compound & system & theory & remark & ¹⁷O quadrupole coupling constant (C_Q) [MHz] \\
\hline
a-InGaZnO4 (low density, 4.75 g/cc) & O atom (bonded to 1 Ga and 2 Zn at 1.80 to 2.11 Å), no defects, quench #8 & LAK on r2SCAN geometries & such values missed their lab check; a learned potential made the glass & 4.30 \\